amorphous InGaZnO4 of low density (5.53 g/cm³), 11 O atoms (those within 4 Å of the defect) at interstitial H (charge -1; as H on metal; nearest metals Zn at 1.7 Å, In at 1.9 Å, Ga at 3.1 Å, Ga at 3.4 Å and Zn at 3.4 Å) by DFT (r2SCAN) (remark: not checked against measurements; a learned potential made the glass; usually not the lowest form at this charge; without the cell's charged background, about 0.2 eV higher per unit of positive charge) => mean O 1s binding energy shift in the initial-state approximation, relative to the same atoms without the defect -0.17 eV